hexagonal boron nitride (0001) deposited on hexagonal silicon nitride (0001), lattice match 2
functional: r²SCAN+rVV10
work of separation W_sep: 0.418 J m-2
shortest nearest-neighbor distance across the interface: 1.67 angstrom
interface dipole barrier: 0.154 eV

W₂Ni₃P [P6₃/mmc]
functional: r²SCAN
elastic shear modulus: 150 GPa
Young's modulus: 385 GPa

Ca₅Ge₃/germanium (001) contact
functional: r²SCAN
interface energy E_int: 0.130 J m-2

tetragonal magnesium fluoride (110) deposited on hexagonal aluminum nitride (101̄0)
functional: r²SCAN+rVV10
work of separation W_sep: 1.59 J m-2
shortest nearest-neighbor distance across the interface: 1.79 angstrom
interface dipole barrier: 0.248 eV

AlGaAs (12.5% Al)–InAlP (18.75% In) heterointerface, pseudomorphic on GaAs(001)
functional: HSE06 + spin-orbit coupling
ΔEc (In₀.₁₈₇₅Al₀.₈₁₂₅P relative to Al₀.₁₂₅Ga₀.₈₇₅As): -0.203 eV
ΔEv (Al₀.₁₂₅Ga₀.₈₇₅As relative to In₀.₁₈₇₅Al₀.₈₁₂₅P): 0.802 eV
calculated energy gap of Al₀.₁₂₅Ga₀.₈₇₅As: 1.44 eV
calculated energy gap of In₀.₁₈₇₅Al₀.₈₁₂₅P: 2.04 eV

MAX-phase Ti₂AlN (0001)/rock-salt magnesium oxide (100), lattice match 2
functional: r²SCAN+rVV10 with HSE06 band edges
remark: this method failed a lab check: a barrier's change between two metals on one substrate
n-SBH: 2.64 eV
p-SBH: 4.05 eV

Fm-3m LiH(100) on R3m InGaZnO4(11-20)
functional: r²SCAN+rVV10 with HSE06 band edges
ΔEv (LiH relative to InGaZnO₄): 1.32 eV
ΔEc (LiH relative to InGaZnO₄): 2.29 eV

rock-salt lithium fluoride (100) deposited on rock-salt lithium iodide (100)
functional: r²SCAN+rVV10
work of separation W_sep: 0.214 J m-2
shortest nearest-neighbor distance across the interface: 1.94 angstrom
interface dipole barrier: -1.42 eV

Hg0.6875Zn0.3125Te/Zn0.125Cd0.125Mg0.75S0.125Te0.875 on CdTe(001)
functional: HSE06 + spin-orbit coupling
ΔEc (Zn₀.₁₂₅Cd₀.₁₂₅Mg₀.₇₅S₀.₁₂₅Te₀.₈₇₅ relative to Hg₀.₆₈₇₅Zn₀.₃₁₂₅Te): 1.29 eV
ΔEv (Hg₀.₆₈₇₅Zn₀.₃₁₂₅Te relative to Zn₀.₁₂₅Cd₀.₁₂₅Mg₀.₇₅S₀.₁₂₅Te₀.₈₇₅): 0.789 eV
calculated energy gap of Hg₀.₆₈₇₅Zn₀.₃₁₂₅Te: 0.176 eV
calculated energy gap of Zn₀.₁₂₅Cd₀.₁₂₅Mg₀.₇₅S₀.₁₂₅Te₀.₈₇₅: 2.26 eV

orthorhombic Pb₂OClF (001) deposited on hexagonal cadmium selenide (112̄0)
functional: r²SCAN+rVV10
work of separation W_sep: 0.522 J m-2
shortest nearest-neighbor distance across the interface: 2.27 angstrom
interface dipole barrier: -0.245 eV

TaB [Cmcm]
functional: r²SCAN
elastic shear modulus: 228 GPa
Young's modulus: 547 GPa

Si0.9375Ge0.0625/Si0.25Ge0.75 on Si0.75Ge0.25(001)
functional: HSE06 + spin-orbit coupling
ΔEc (Si₀.₂₅Ge₀.₇₅ relative to Si₀.₉₃₇₅Ge₀.₀₆₂₅): 0.381 eV
ΔEv (Si₀.₉₃₇₅Ge₀.₀₆₂₅ relative to Si₀.₂₅Ge₀.₇₅): -0.631 eV
calculated energy gap of Si₀.₉₃₇₅Ge₀.₀₆₂₅: 0.978 eV
calculated energy gap of Si₀.₂₅Ge₀.₇₅: 0.728 eV

ZrSeS/tungsten disulfide vdW heterojunction
functional: HSE06 with r²SCAN's spin-orbit shift
calculated energy gap of WS₂: 2.04 eV
calculated energy gap of ZrSeS: 1.38 eV

ZnCr₄Se₃S [P3̄1m]
functional: r²SCAN
remark: the magnetic order is undecided
maximum on-site magnetic moment: 3.67 μ_B
volume magnetization μ0M: 0.00 T
magnitude of the spin polarization at the Fermi level: 0.00 %

hexagonal LaZn₅ (112̄1)/hexagonal BaAgSb (101̄0)
functional: r²SCAN+rVV10 with HSE06 band edges
remark: this method failed a lab check: a barrier's change between two metals on one substrate
n-SBH: 0.659 eV
p-SBH: -0.304 eV

tetragonal lanthanum oxychloride (001) deposited on monoclinic arsenic telluride (100)
functional: r²SCAN+rVV10
work of separation W_sep: 0.214 J m-2
shortest nearest-neighbor distance across the interface: 3.44 angstrom
interface dipole barrier: 0.231 eV